Within MACE-MPA-0+D3(BJ) (machine-learned potential), LiBiCl4 in C2/m is found to have a lowest q = 0 optical phonon frequency ν_opt (minus sign if imaginary) of 67.61 cm⁻¹.

1T-titanium ditelluride was studied in r²SCAN+D3(BJ), where its lowest q = 0 optical phonon frequency ν_opt (minus sign if imaginary) equals 103.5 cm⁻¹.